First-principles data

Experiment gives Sr(ClO2)2 (phase not stated) a density of 3.23 g/cm³ (298 K). Calculations on Sr(ClO2)2 (Amm2) with r2SCAN meta-GGA yield a calculated density of 3.15 g/cm3, a decomposition energy ΔEd (compound minus competing phases) of 460 meV/atom and a cohesive energy (E_coh) of 3.03 eV atom⁻¹.
Calculations on Ti5Mg3C2O4 (R-3m) with r2SCAN meta-GGA yield a calculated density of 4.37 g/cm3, a decomposition energy ΔEd (compound minus competing phases) of 68 meV/atom, a cohesive energy (E_coh) of 5.90 eV atom⁻¹ and a density of states at the Fermi energy of 0.27 per eV per atom.
Calculations on NaMgPd2Sb2 (P-4m2) with r2SCAN meta-GGA yield a calculated density of 6.51 g/cm3, a decomposition energy ΔEd (compound minus competing phases) of 93 meV/atom, a cohesive energy (E_coh) of 3.20 eV atom⁻¹ and a density of states at the Fermi energy of 0.50 per eV per atom.
Calculations on SnRb2Br2Cl2 (I4/mmm) with r2SCAN+rVV10 yield a calculated density of 3.37 g/cm3, a decomposition energy ΔEd (compound minus competing phases) of 54 meV/atom and a cohesive energy (E_coh) of 3.18 eV atom⁻¹.